Computed values

- a-SiO2 with 4.1 surface OH sites per nm², band of the bend of OH bonded to Si (mixed with the Si-O stretch of OH bonded to Si; umbrella of SiH3 bonded to O; the 2nd highest in wavenumber of 3 such; one mode per cell) at the reacting site after the step O-H* + SiH3(NiPr2) → O-SiH3* + HNiPr2, cell covering 1.5 square nanometres: r²SCAN+rVV10 (remark: one small patch, and a learned potential made the glass; the product may have lower forms) relative weight of the specified vibration in the band 43 %